When Cu3N (copper nitride) [Pm-3m] ((110) in-plane biaxial strain of +1.6%) is calculated with HSE, the theoretical band gap is 0.9 eV. Experimentally, unstrained Cu3N (Pm-3m) has a band gap of 1.75 eV.
When AlBiCl6 [R-3] is calculated with HSE, the onset of strong absorption (10 per μm) is 4.500 eV, the reflectance at 589 nm is 12.93 %, the refractive index at 589 nm is 2.123, the extinction coefficient at 589 nm is 0.000, the refractive index at 193 nm is 1.885 and the extinction coefficient at 193 nm is 1.492.